First-principles data

[rev-vdW-DF2 on r2SCAN+rVV10 geometries] single Sb atom on suspended graphene with a hexavacancy (one C6 ring missing) whose 6 rim atoms are each saturated with one H (remark: not checked against measurements; assumes that the spin changes freely): trans-sheet penetration energy barrier measured from the as-landed position = 1.21 eV
[DFT-HSE06] a regular O atom near the interface of amorphous HfO2 on amorphous InGaZnO4, 5.6 Å into the amorphous HfO2 from interface 2, total charge +1, reaction: among the atoms of O-H, a step that breaks O-H and forms Zn-O, Hf-O, Hf-H and O-H (remark: one path at one site in one model; a more direct path may be much lower; not checked against measurements): forward activation energy = 1.16 eV, barrier height for the reverse reaction = 1.58 eV
[DFT-r2SCAN] a-InGaZnO₄ cooled at a rate of 3 × 10¹² K/s, In atom (bonded to 4 O; to 5 O without the defect; 3.85 Å from the defect) at an O vacancy (charge +2; the missing O was bonded to 1 In, 1 Ga and 2 Zn; nearest metals Zn at 2.2 Å, In at 2.5 Å, Ga at 2.7 Å, Zn at 3.0 Å and In at 3.5 Å) (remark: not checked against measurements; a learned potential made the glass; includes a lasting rearrangement of the glass; without the cell's charged background, about 0.2 eV higher per unit of positive charge; with the core hole its sign may differ): initial-state chemical shift of the In 1s binding energy from its mean in the defect-free film = -0.01 eV, initial-state In 1s core-level binding energy shift relative to the same atom in the defect-free structure = 0.13 eV
[LAK on r2SCAN geometries] a-InGaZnO (In:Ga:Zn = 1:3:2), Zn atom (bonded to 4 O; 3.53 Å from the defect) at interstitial H (charge -1; as H on metal; nearest metals Ga at 1.5 Å, Zn at 2.6 Å, Ga at 3.0 Å, Ga at 3.0 Å and Ga at 3.1 Å) (remark: such values missed their lab check; a learned potential made the glass; usually not the lowest form at this charge): ⁶⁷Zn NMR quadrupolar coupling parameter C_Q = 22.2 MHz
[DFT-HSE06] low quartz (silica), complex of silicon-site aluminum and a copper interstitial defect, charge -1, spin 1/2, about C2 symmetry, nucleus: Cu with 2 O at 2.07 Å and 1 Si at 2.30 Å, part of the defect and with the most spin (remark: not checked against measurements; this charge is never the stable one): ⁶³Cu quadrupole coupling constant CQ = -32.5 MHz, nuclear quadrupole coupling asymmetry η = 0.44
[RPBE on rescaled r2SCAN geometries] molybdenum [Im3̄m], fluorine interstitial defect, in equilibrium with HF and H₂ at 1 bar each, compound phases excluded (remark: not checked against measurements): log₁₀ ceq (dissolved F atoms per host atom, T = 100 °C) = -67.0, log₁₀ ceq (dissolved F atoms per host atom, T = 400 °C) = -39.0, log₁₀ ceq (dissolved F atoms per host atom, T = 800 °C) = -26.0
[RPBE] interstitial B at the coincidence interface of Al-terminated θ-CuAl2(001) with O-terminated α-quartz SiO2(0001), solute coverage 1 atom per 1.08 nm², 3:5 coincidence cell, 15° rotation, SiO₂ strained 3.5% and -0.4% (remark: not checked against measurements; an idealized interface, with no sites tried inside the SiO2; the partner has distorted): interstitial segregation energy from bulk CuAl₂ at the lowest-energy segregation site (negative if exothermic) = -0.64 eV
[HSE06 on r2SCAN geometries] a-InGaZnO (In:Ga:Zn = 3:1:2), Zn atom (bonded to 4 O; 3.77 Å from the defect) at interstitial H (charge +1; as a hydroxyl; nearest metals Zn at 2.2 Å, Ga at 2.5 Å, Ga at 2.8 Å, Zn at 2.8 Å and In at 3.0 Å) (remark: such values missed their lab check; a learned potential made the glass; the sign means little, as η is near 1): ⁶⁷Zn NMR quadrupolar coupling parameter C_Q = -18.6 MHz
[ωB97M-V/SMD//B3LYP-D4] the third transition state in the aqueous cleavage of the Si-O bond of Si(OH)2-O in the ring Si(OH)2O(SiH2O)3 (a cluster model of SiO2) by HF, 3 further explicit waters, etchant at 1 mol/L, associative path; at this point: Si-O breaks: Wiberg index of the scissile Si–O bond to the leaving group = 0.25, IAO partial charge of the central Si = 1.95 e, intrinsic atomic orbital (IAO) charge of the departing oxygen = -0.86 e
[scalar-relativistic r2SCAN] isolated neutral P–Cd diatomic system, lowest electronic state found, classical scattering, repulsive part of the potential, Cd projectile on a stationary P target, lab-frame energy (remark: not checked against measurements): Sn at 463 eV = 598 eV Å², Sn at 1389 eV = 1110 eV Å², Sn at 4629 eV = 1930 eV Å², Sn at 13888 eV = 2780 eV Å²
[BEEF-vdW on rescaled rev-vdW-DF2 geometries] one Ta atom in Ti(0001) (substitutional site, top surface layer) (remark: the same calculation in rev-vdW-DF2 missed its lab check on pure metals; magnetic, but relaxed without spin): Ta_Ti defect formation energy with chemical potentials from solid Ta and solid Ti = 0.46 eV
[HSE06 on r2SCAN geometries] indium zinc oxide (amorphous, 2 In per 1 Zn), interstitial H (charge 0; as H on metal; nearest metals Zn at 1.8 Å, Zn at 1.9 Å, Zn at 2.4 Å, In at 2.6 Å and In at 2.9 Å) (remark: not checked against measurements; a learned potential made the glass; the structure isn't a minimum in HSE06; this form is never the stable one in HSE06): overall ESR hyperfine broadening from In, Ga and H nuclei (standard deviation σ) = 18.5 mT, square root of the second central moment of the full EPR spectrum due to In, Ga and H hyperfine interactions without the nucleus contributing most = 8.8 mT, PR_spin (fraction of cell, ≈170 atoms) = 0.035
[r2SCAN with spin–orbit coupling + Boltzmann transport] Pd₂YSi₂ [I4/mmm] (remark: the same calculation in r2SCAN missed its lab check): electron-phonon resistivity at 373 K along [100] = 27.3 micro-ohm cm, electron-phonon resistivity at 373 K along [001] = 11.4 micro-ohm cm, average electrical resistivity over crystal directions at 373 K, phonon scattering only = 18.7 micro-ohm cm
[DFT-HSE06] a regular Hf-O bond near the interface of amorphous HfO2 on amorphous In3GaZn2O8, 1.7 Å into the amorphous HfO2 from interface 2, total charge 0, reaction: Hf-O + H2 → Hf-H + H-O (remark: one path at one site in one model; not checked against measurements): energy of the initial state with respect to the neutral site plus free H₂ = 0.91 eV, transition-state energy relative to the isolated neutral site and gas-phase H₂ = 2.07 eV, final-state energy relative to the isolated neutral site and gas-phase H₂ = 1.48 eV
[rev-vdW-DF2] CH3O adsorbed on Ni/Si-terminated NiSi(010) (axes b < a < c) (remark: this method missed its lab check): formation energy relative to CH₄(g), H₂O(g) and H₂(g) = -0.18 eV
[DFT-HSE06] oxygen interstitial near the heterointerface of an amorphous Al₂O₃ film on amorphous InGa₃Zn₂O₈, z = 2.9 Å into a-Al₂O₃ (z = 0 at interface 2), nearest bonded atoms 2 O at q = +2 and 3 Al at q = -2 (remark: one site in one model; a metastable level; the glass itself may hold the carrier; this method missed its lab check; includes rebonding): energy of the vertical -1 → -2 charge transition level measured from the valence band edge of amorphous InGa₃Zn₂O₈ = 3.73 eV, energy gained by relaxing the defect in charge state -2 from the geometry of charge state -1 = 1.54 eV, energy of the vertical -2 → -1 charge transition level measured from the valence band edge of amorphous InGa₃Zn₂O₈ = 0.71 eV, energy gained by relaxing the defect in charge state -1 from the geometry of charge state -2 = 1.48 eV, ΔQ = (Σ mi ΔR_i²)^½ between charge states -1 and -2 = 5.2 amu^½ Å